| formula | system | theory | result |
|---|---|---|---|
| gaseous Y(NH2) | name: amidoyttrium | ωB97X-D3(BJ) | Y–N separation 2.075 angstrom |
| gaseous Y(NH2)3 | - | PBE0-D3(BJ) | Y-N internuclear separation (center-ligand) 2.150 angstrom; IAO atomic charge at the Y center 1.37 e; Bader charge of the central Y atom 2.15 e |
| gaseous Y(NH2)⁺ | doublet, cation of: amidoyttrium | ωB97X-D3(BJ) | Y–N separation 2.017 angstrom |
| gaseous Y(NiPr2)3 | - | PBE0-D3(BJ) | Y-N internuclear separation (center-ligand) 2.187 angstrom; IAO atomic charge at the Y center 1.20 e; Bader charge of the central Y atom 2.11 e |